F3RbSn [R3c, No. 161] by HSE06 -> computed direct band gap 5.17 eV
defect chalcopyrite zinc gallium telluride by r2SCAN -> computed direct band gap 1.56 eV; vs lab value: band gap 1.35 eV (defect chalcopyrite, 298 K, structure uncertain)
AgK2Se4V [Fddd, No. 70] by HSE06 -> computed direct band gap 2.00 eV
C2LiO6Sm [R-3, No. 148] by HSE06 (remark: 4f levels left out) -> computed direct band gap 6.74 eV
OOsP2 [P2_1/m, No. 11] by HSE06 -> computed direct band gap 1.44 eV
SSe2 [C2, No. 5] by HSE06 -> computed direct band gap 1.78 eV
Be4MgS5 [I-4, No. 82] by HSE06 -> computed direct band gap 4.66 eV
ZnTiN2 [Pna21] by r2SCAN -> computed direct band gap 3.06 eV